formula; symmetry; system; method; result
Ti3AlN; Cmcm; -; SevenNet-0 (machine-learned potential); "shear modulus (Hill average) 51.42 GPa; Young's modulus (Hill average) 136.2 GPa; Poisson's ratio (Hill average) 0.325; longitudinal speed of sound in a polycrystal 6.775 km/s; transverse speed of sound in a polycrystal 3.450 km/s; elastic Debye temperature 475.4 K"
CaTi2O4; Cmcm; Ag-for-Ca substitution, site fraction 1/6; PBEsol; substitution energy 4.54 eV